First-principles data

amorphous multicomponent oxide with In, Ga and Zn cations in a mole ratio of 3:2:1, O atom (bonded to 2 In and 1 Ga at 1.84 to 2.13 Å), defect-free, melt-quenched sample 6
functional: r2SCAN
remark: such values missed their lab check; a learned potential made the glass
quadrupole coupling C_Q of ¹⁷O: 5.86 MHz
field-gradient asymmetry η: 0.19

the reaction OC(O)CHC(O)O* + O* → OC(O)CC(O)O* + OH* on Pt(111)
functional: r²SCAN+rVV10//rev-vdW-DF2
remark: the same calculation in rev-vdW-DF2 missed its lab check
activation barrier from the separately adsorbed reactants: 1.70 eV

amorphous Ga2O3 (a-Ga2O3), O atom (bonded to 3 Ga at 1.86 to 2.01 Å), defect-free, melt-quenched sample 5
functional: r2SCAN
remark: such values missed their lab check; a learned potential made the glass
quadrupole coupling C_Q of ¹⁷O: 6.97 MHz
field-gradient asymmetry η: 0.16

Zr–O bond-breaking reaction of the ZrO2 model cluster Zr(OH)3-OZr(OH)3 with HO2⁻ (O–O bond retained) in water, 3 further explicit waters, etchant at 1 mol/L, a second alternative to the lowest path found, a path on which the metal first binds the new group
functional: r²SCAN-D4/SMD//B3LYP-D4
remark: this method missed its lab check; the metal has fewer neighbors than in many solids, so may react far more easily than its film; the metal may hold too few waters; ωB97M-V's barriers on metals are below measured ones; forms with a further bridge, which can be much lower, were left out
Gibbs energy barrier at 25 °C (largest rise from the reactants or any minimum reached first): 34.4 kJ/mol